Computed values

4H-silicon carbide, Ir interstitial defect, net spin 1 μB at charge 0 and 0 μB at charge -1 by HSE06 (remark: such energies were too low in their lab check) → vertical photoluminescence energy for electron capture at charge 0 0.61 eV, vertical electron photoionization energy of the defect in charge state -1 1.68 eV, vertical photoluminescence energy for hole capture at charge -1 1.46 eV, vertical valence-band-to-defect transition energy, initial charge 0 2.53 eV
beta-Ga2O3 [C2/m], C on O's site, on the O site with 3 Ga neighbours at a mean 1.87 Å, net spin 0 μB at charge +2 and 1 μB at charge +1, in a metastable form at charge +2 by HISS (remark: one charge is never the lowest (negative U); a lower electronic state was found; the host also self-traps holes; such values missed their lab check) → vertical photoluminescence energy for hole capture at charge +1 0.44 eV, vertical valence-band-to-defect transition energy, initial charge +2 3.77 eV
monoclinic HfO2 [P21/c], Au on Hf's site, net spin 0 μB at charge -1 and 1 μB at charge -2 by HSE06 (remark: the host also self-traps holes; such energies were too low in their lab check) → vertical photoluminescence energy for hole capture at charge -2 2.05 eV, vertical valence-band-to-defect transition energy, initial charge -1 4.78 eV
monoclinic zirconium dioxide [P21/c, #14], Re dopant on a Zr site, net spin 1 μB at charge +2 and 2 μB at charge +1 by r²SCAN (remark: such energies were too low in their lab check) → vertical photoluminescence energy for electron capture at charge +2 1.79 eV, vertical electron photoionization energy of the defect in charge state +1 3.54 eV
silicon, Bi–vacancy pair (E center) (Bi_Si–V_Si), net spin 2 μB at charge +1 and 1 μB at charge 0 by HSE06 (remark: the spin is unsure; may be a broken-symmetry spin state; such energies were too low in their lab check) → vertical photoluminescence energy for electron capture at charge +1 0.86 eV, vertical electron photoionization energy of the defect in charge state 0 1.03 eV, vertical photoluminescence energy for hole capture at charge 0 0.11 eV, vertical valence-band-to-defect transition energy, initial charge +1 0.28 eV
bixbyite indium(III) oxide [Ia-3, #206], P dopant on an O site, net spin 1 μB at charge +2 and 0 μB at charge +1 by r²SCAN (remark: it has rearranged away from the named sites; one charge is never the lowest (negative U); the host also self-traps holes; such energies were too low in their lab check) → vertical photoluminescence energy for hole capture at charge +1 0.22 eV, vertical valence-band-to-defect transition energy, initial charge +2 1.66 eV
beta-silicon nitride, Fe interstitial defect, net spin 3 μB at charge -1 and 2 μB at charge -2, in a metastable form at charge -1 by HISS (remark: a lower electronic state was found; such values missed their lab check) → vertical photoluminescence energy for electron capture at charge -1 0.23 eV, vertical electron photoionization energy of the defect in charge state -2 2.88 eV, vertical photoluminescence energy for hole capture at charge -2 3.74 eV, vertical valence-band-to-defect transition energy, initial charge -1 6.40 eV
IGZO [P2/m, #10], Rh dopant on a Ga site, with its cations ordered, net spin 1 μB at charge +1 and 2 μB at charge 0 by HSE06 (remark: such energies were too low in their lab check) → vertical photoluminescence energy for electron capture at charge +1 0.32 eV, vertical electron photoionization energy of the defect in charge state 0 2.65 eV, vertical photoluminescence energy for hole capture at charge 0 0.37 eV, vertical valence-band-to-defect transition energy, initial charge +1 2.70 eV
zinc(II) oxide, N dopant on an O site, net spin 2 μB at charge +1 and 1 μB at charge 0 by DD-r2SCAN (remark: one charge is never the lowest (negative U); such values missed their lab check) → vertical photoluminescence energy for electron capture at charge +1 1.50 eV, vertical electron photoionization energy of the defect in charge state 0 3.20 eV, vertical photoluminescence energy for hole capture at charge 0 0.15 eV, vertical valence-band-to-defect transition energy, initial charge +1 1.85 eV
alpha-quartz SiO2 [P3221], vacancy of O next to a vacancy of Si, net spin 1 μB at charge -1 and 0 μB at charge -2 by r²SCAN (remark: it has rearranged away from the named sites; such energies were too low in their lab check) → vertical photoluminescence energy for electron capture at charge -1 2.20 eV, vertical electron photoionization energy of the defect in charge state -2 4.62 eV, vertical photoluminescence energy for hole capture at charge -2 1.98 eV, vertical valence-band-to-defect transition energy, initial charge -1 4.40 eV
gallium(III) nitride, F-vacancy pair (F_N–V_Ga), net spin 1 μB at charge 0 and 0 μB at charge -1 by HSE06 (remark: such energies were too low in their lab check) → vertical photoluminescence energy for electron capture at charge 0 1.03 eV, vertical electron photoionization energy of the defect in charge state -1 2.23 eV, vertical photoluminescence energy for hole capture at charge -1 0.98 eV, vertical valence-band-to-defect transition energy, initial charge 0 2.18 eV
hexagonal lanthana [P-3m1, #164], Mn dopant on a La site, net spin 2 μB at charge +2 and 3 μB at charge +1 by HISS (remark: one charge is never the lowest (negative U); the host also self-traps holes; such values missed their lab check) → vertical photoluminescence energy for hole capture at charge +1 0.12 eV, vertical valence-band-to-defect transition energy, initial charge +2 3.32 eV
HfZrO4 [Pc], Y on Hf's site, net spin 2 μB at charge +1 and 1 μB at charge 0, in a metastable form at charge 0 by HSE06 (remark: the same atoms are lower as another defect; such energies were too low in their lab check) → vertical photoluminescence energy for electron capture at charge +1 3.74 eV
zincblende boron arsenide, B vacancy, net spin 3 μB at charge 0 and 2 μB at charge -1 by DD-r2SCAN (remark: the spin is unsure; such values missed their lab check) → vertical photoluminescence energy for electron capture at charge 0 1.03 eV, vertical electron photoionization energy of the defect in charge state -1 1.33 eV, vertical photoluminescence energy for hole capture at charge -1 0.55 eV, vertical valence-band-to-defect transition energy, initial charge 0 0.85 eV
indium(III) phosphide, Ir dopant on an In site, net spin 1 μB at charge +1 and 2 μB at charge 0 by HSE06 (remark: the spin is unsure; such energies were too low in their lab check) → vertical photoluminescence energy for electron capture at charge +1 0.47 eV, vertical electron photoionization energy of the defect in charge state 0 0.83 eV, vertical photoluminescence energy for hole capture at charge 0 0.52 eV, vertical valence-band-to-defect transition energy, initial charge +1 0.88 eV
germanium, Mn interstitial defect, net spin 5 μB at charge +2 and 4 μB at charge +1 by HISS (remark: such values missed their lab check) → vertical photoluminescence energy for electron capture at charge +2 0.32 eV, vertical electron photoionization energy of the defect in charge state +1 0.48 eV, vertical photoluminescence energy for hole capture at charge +1 0.58 eV, vertical valence-band-to-defect transition energy, initial charge +2 0.74 eV
molybdenite (molybdenum disulphide) [P63/mmc, #194], Mo vacancy, net spin 0 μB at charge 0 and 1 μB at charge -1 by DD-r2SCAN (remark: the spin is unsure; may be a broken-symmetry spin state; such values missed their lab check) → vertical photoluminescence energy for electron capture at charge 0 1.17 eV, vertical electron photoionization energy of the defect in charge state -1 1.21 eV, vertical photoluminescence energy for hole capture at charge -1 0.16 eV, vertical valence-band-to-defect transition energy, initial charge 0 0.20 eV
aluminum nitride, Si dopant on a N site, net spin 2 μB at charge +3 and 3 μB at charge +2 by HSE06 (remark: one charge is never the lowest (negative U); the spin is unsure; a lower electronic state was found; such energies were too low in their lab check) → vertical photoluminescence energy for electron capture at charge +3 1.88 eV, vertical valence-band-to-defect transition energy, initial charge +3 3.71 eV
corundum (aluminum oxide), O vacancy, net spin 0 μB at charge +2 and 1 μB at charge +1 by HSE06 (remark: such energies were too low in their lab check) → vertical photoluminescence energy for electron capture at charge +2 3.07 eV, vertical electron photoionization energy of the defect in charge state +1 6.19 eV, vertical photoluminescence energy for hole capture at charge +1 1.92 eV, vertical valence-band-to-defect transition energy, initial charge +2 5.04 eV
zincblende Si0.5Ge0.5 [F-43m, #216], Mn dopant on a Si site, an ordered alloy, net spin 3 μB at charge 0 and 4 μB at charge -1 by r²SCAN (remark: may be a broken-symmetry spin state; such energies were too low in their lab check) → vertical photoluminescence energy for electron capture at charge 0 0.38 eV, vertical electron photoionization energy of the defect in charge state -1 0.48 eV, vertical photoluminescence energy for hole capture at charge -1 0.29 eV, vertical valence-band-to-defect transition energy, initial charge 0 0.39 eV